Q: What does r2SCAN+rVV10 give for the band of the umbrella of CH3 bonded to Ga (2 modes per cell) at the reacting site after the step GaMe3 → GaMe2* + Me* on clean Ir(111) (supercell cross-section 1.0 nm²) (remark: such values missed their lab check in r2SCAN+rVV10; the product may have lower forms)?
A: The harmonic wavenumber of the band's lowest mode is 1158 cm-1 and the harmonic wavenumber of the band's highest mode is 1164 cm-1.

Task: estimate the r2SCAN+rVV10 result for the band of the bend of OH bonded to two Al (the lower in wavenumber of 2 such; 2 modes per cell) at the reacting site before the step O-H* + Ru(EtCp)2 → O-Ru(EtCp)* + EtCpH on surface-hydroxylated α-Al₂O₃(0001) with bridge-bonded OH at an areal density of 15.3 nm⁻² (supercell cross-section 1.4 nm²) (remark: such values missed their lab check in r2SCAN+rVV10; less sure, as it couples to atoms that were held).
Answer: harmonic wavenumber of the band's lowest mode 776 cm-1 and harmonic wavenumber of the band's highest mode 804 cm-1

Q: What does r2SCAN+rVV10 give for the band of the O-H stretch of weakly hydrogen-bonded OH bonded to Si (the higher in wavenumber of 2 such; 2 modes per cell) at the reacting site before the step Sn-O-H* + HfCl4 → Sn-O-HfCl3* + HCl (earlier: SnCl4 binds at O-H and loses Cl as HCl, then H2O replaces the grafted group's Cl with OH, releasing HCl (three times)) on (101) surface of α-cristobalite SiO₂ with 4.9 Q³ silanols/nm² (supercell cross-section 1.6 nm²) (remark: such values missed their lab check in r2SCAN+rVV10)?
A: The harmonic wavenumber of the band's lowest mode is 3749 cm-1, the harmonic wavenumber of the band's highest mode is 3779 cm-1, the harmonic wavenumber (as seen by a field normal to the surface) is 3752 cm-1 and the harmonic wavenumber (as seen by a field parallel to the surface) is 3764 cm-1.

Task: estimate the r2SCAN+rVV10 result for the band of the antisymmetric deformation of CH3 bonded to Ga (2 modes per cell) at the reacting site after the step AlMe2* → AlMe* + Me* (earlier: AlMe3 monomer dissociates at its bond to Me) on bare amorphous-InGaZnO₄ surface (supercell cross-section 1.2 nm²) (remark: such values missed their lab check in r2SCAN+rVV10; one small patch, and a learned potential made the glass; the product may have lower forms).
Answer: harmonic wavenumber of the band's lowest mode 1440 cm-1 and harmonic wavenumber of the band's highest mode 1447 cm-1

Q: What does r2SCAN+rVV10 give for the band of the Zr-F stretch of F bonded to two Zr (mixed with the antisymmetric Zr-F stretch of F bonded to three Zr; the higher in wavenumber of 2 such; 8 modes per cell) on fluorinated monoclinic ZrO2(-111), with 18.0 F per nm² (supercell cross-section 1.3 nm²) (remark: such values missed their lab check in r2SCAN+rVV10; less sure, as it couples to atoms that were held)?
A: The harmonic wavenumber of the band's lowest mode is 521 cm-1, the harmonic wavenumber of the band's highest mode is 554 cm-1, the harmonic wavenumber (as seen by a field normal to the surface) is 545 cm-1 and the harmonic wavenumber (as seen by a field parallel to the surface) is 537 cm-1.

Task: estimate the r2SCAN+rVV10 result for the band of the bend of SnH bonded to three Si (2 modes per cell) at the reacting site after the step AsH3(g) → AsH2* + H* (at the two atoms of one dimer (bare Si and bare Sn)) on adsorbate-free Si(001)-(2x1) (supercell cross-section 2.4 nm²) (remark: the product may have lower forms).
Answer: harmonic wavenumber of the band's lowest mode 454 cm-1 and harmonic wavenumber of the band's highest mode 460 cm-1

Q: What does r2SCAN+rVV10 give for the band of the umbrella of CH3 bonded to C (mixed with the antisymmetric deformation of CH3 bonded to C; 5 modes per cell) at the reacting site after the step Cu(acac)2 → Cu(acac)* + acac* on clean Ru(0001) (supercell cross-section 1.0 nm²) (remark: such values missed their lab check in r2SCAN+rVV10; the product may have lower forms)?
A: The harmonic wavenumber of the band's lowest mode is 1353 cm-1 and the harmonic wavenumber of the band's highest mode is 1391 cm-1.

Q: What does r2SCAN+rVV10 give for the band of the skeletal bend at CH bonded to two C and two Mo (2 modes per cell) at the reacting site after the step RuCp2 → Ru(C5H5)* + C5H5* on clean Mo(110) (supercell cross-section 1.1 nm²) (remark: such values missed their lab check in r2SCAN+rVV10; the product may have lower forms)?
A: The harmonic wavenumber of the band's lowest mode is 566 cm-1 and the harmonic wavenumber of the band's highest mode is 573 cm-1.

Task: estimate the r2SCAN+rVV10 result for the band of the N-H stretch of weakly hydrogen-bonded NH bonded to two Si (2 modes per cell) at the reacting site after the step N-H* + N-Hf(NH2)3* → (N)2Hf(NH2)2* + NH3 (earlier: HfCl4 binds at N-H and loses Cl as HCl, then NH3 replaces the grafted group's Cl with NH2, releasing HCl (three times)) on β-Si3N4(0001) with 6.0 NH2 and 6.0 NH per nm² (1.5 nm² cell) (remark: such values missed their lab check in r2SCAN+rVV10; the product may have lower forms).
Answer: harmonic wavenumber of the band's lowest mode 3407 cm-1 and harmonic wavenumber of the band's highest mode 3442 cm-1

Q: What does r2SCAN+rVV10 give for the band of the rock of SiH3 bonded to Ge (2 modes per cell) at the reacting site after the step SiH4(g) → SiH3* + H* (at the two atoms of one dimer (bare Ge and bare Ge)) on otherwise Cl-covered Ge(001)-2×1 (2.6 nm² cell) (remark: the product may have lower forms)?
A: The harmonic wavenumber of the band's lowest mode is 510 cm-1 and the harmonic wavenumber of the band's highest mode is 516 cm-1.

Task: estimate the r2SCAN+rVV10 result for the band of the symmetric C-H stretch of CH3 bonded to N (2 modes per cell) at the reacting site after the step SiMe3(NMe2) → SiMe3* + NMe2* on clean Ag(111) (supercell cross-section 1.2 nm²) (remark: such values missed their lab check in r2SCAN+rVV10; the product may have lower forms).
Answer: harmonic wavenumber of the band's lowest mode 2900 cm-1 and harmonic wavenumber of the band's highest mode 2904 cm-1

Task: estimate the r2SCAN+rVV10 result for the band of the bend of OH bonded to two Hf (the lower in wavenumber of 2 such; 2 modes per cell) at the reacting site after the step O-H* + MoOCl4 → O-MoOCl3* + HCl on OH-covered monoclinic HfO₂(1̄11) (2.3 terminal OH nm⁻², 2.3 bridging OH nm⁻²) (supercell cross-section 1.3 nm²) (remark: such values missed their lab check in r2SCAN+rVV10; other bonds also changed, which the equation doesn't show; the product may have lower forms; less sure, as it couples to atoms that were held).
Answer: harmonic wavenumber of the band's lowest mode 681 cm-1 and harmonic wavenumber of the band's highest mode 692 cm-1

Q: What does r2SCAN+rVV10 give for the band of the symmetric C-H stretch of CH3 bonded to C (2 modes per cell) at the reacting site after the step Ru(dmbd)(CO)3 → Ru(dmbd)(CO)2* + CO* (dmbd = 2,3-dimethylbutadiene) on clean W(110) (supercell cross-section 1.1 nm²) (remark: such values missed their lab check in r2SCAN+rVV10; the product may have lower forms)?
A: The harmonic wavenumber of the band's lowest mode is 2981 cm-1 and the harmonic wavenumber of the band's highest mode is 3003 cm-1.

Task: estimate the r2SCAN+rVV10 result for the band of the rock of CH3 bonded to Si (mixed with the antisymmetric Si-C stretch of CH3 bonded to Si; the 2nd highest in wavenumber of 3 such; 2 modes per cell) at the reacting site after the step SiMe3(NMe2) → SiMe3* + NMe2* on clean Cu(111) (supercell cross-section 0.9 nm²) (remark: such values missed their lab check in r2SCAN+rVV10; the product may have lower forms).
Answer: harmonic wavenumber of the band's lowest mode 721 cm-1 and harmonic wavenumber of the band's highest mode 729 cm-1